Calculated properties

clean Ru(0001) surface versus an a-SiO2 surface with 4.1 OH groups per nm², initial uptake of tricarbonyl(1,3-cyclohexadiene)ruthenium after the inhibitor butanal (100 Pa; a full layer wherever it stays), precursor pressure at the surface 10 Pa; transition-state theory on optB88-vdW//r2SCAN+rVV10 (no better than guessing on published processes) (remark: r2SCAN+rVV10 missed its lab check on sticking probabilities; first steps on ideal surfaces, not a film's selectivity; one patch of a glass that a learned potential made; the limits are for a further step that takes 1 s or no time; the slab has a lower form; this approach missed its lab check on selectivity; uptake on Ru(0001) may be too high; uptake on SiO2 may be too low); lower limit of log10 of the uptake rate on Ru(0001) over that on SiO2 (150 °C) -10.1; lower limit of log10 of the uptake rate on Ru(0001) over that on SiO2 (250 °C) -8.6; lower limit of log10 of the uptake rate on Ru(0001) over that on SiO2 (350 °C) -7.6; upper limit of log10 of the uptake rate on Ru(0001) over that on SiO2 (150 °C) -1.6; upper limit of log10 of the uptake rate on Ru(0001) over that on SiO2 (250 °C) -0.2; upper limit of log10 of the uptake rate on Ru(0001) over that on SiO2 (350 °C) -0.7